Computed values

| Formula | Case | Method | Remark | Result |
|---|---|---|---|---|
| amorphous InGaZnO_x (In/Ga/Zn molar ratio 1/4/1) | In atom (bonded to 5 O; to 6 O without the defect; 2.50 Å from the defect) at an O vacancy holding one H (charge +1; as H on metal; the missing O was bonded to 1 In and 2 Ga; nearest metals Ga at 1.9 Å, In at 2.5 Å, Ga at 2.9 Å, Ga at 2.9 Å and Ga at 3.3 Å) | HSE06 on r²SCAN geometries | such values missed their lab check, which had only other elements; a learned potential made the glass | quadrupole coupling C_Q of ¹¹⁵In 285 MHz |
| gaseous TaMe2 | name: dimethyltantalum | ωB97X-D3(BJ) | - | zero-point energy 1.830 eV |